Compound & Space group & Method & Remark & Theoretical band gap [eV] & experiment \\
\hline
Ga$_{3}$RuZr$_{2}$ & Pm & r2SCAN meta-GGA & - & 0.00 & - \\
GeAs4Te7 & P-3m1 & HSE06 hybrid DFT & - & 0.54 & - \\
GdHIF & R-3m & r2SCAN meta-GGA & - & 2.71 & - \\
ZrBa$_{6}$O$_{8}$ & I4/mmm & HSE06 hybrid DFT & - & 3.49 & - \\
ZrSe$_{2}$O$_{8}$ & Pnma & HSE06 hybrid DFT & - & 4.88 & - \\
GaBa$_{4}$I$_{3}$ & C2/m & HSE06 hybrid DFT & - & 0.00 & - \\
Y$_{2}$C$_{3}$N$_{6}$ & R-3c & HSE06 hybrid DFT & - & 5.25 & - \\
Zn$_{2}$TeO$_{5}$ & C2/c & G0W0 with spin-orbit coupling & - & 3.57 & - \\
NbNiLiO$_{4}$ & P4$_{1}$22 & r2SCAN+U & - & 3.57 & - \\
RbBa2P5O15 & Pc & HSE06 hybrid DFT & - & 7.22 & - \\
ScPrO$_{3}$ & Pnma & HSE06 hybrid DFT & 4f levels left out & 6.10 & band gap = 4.74 eV \\
Al$_{2}$CaSi$_{2}$ & P-3m1 & r2SCAN meta-GGA & - & 0.00 & band gap = 0 eV (Al2CaSi2 type, a metal, no gap) \\
Sr2O(CN2) & Ibam & HSE06 hybrid DFT & - & 4.29 & - \\
hexagonal perovskite Ta$_{4}$Ba$_{5}$O$_{15}$ & - & HSE06 hybrid DFT & - & 4.64 & band gap = 3.9 eV (layered perovskite type, powder) \\
PbSe$_{3}$ & P2$_{1}$/m & r2SCAN+rVV10 & - & 0.30 & - \\
Ag2BeSiTe4 & I-4 & HSEsol & - & 1.71 & - \\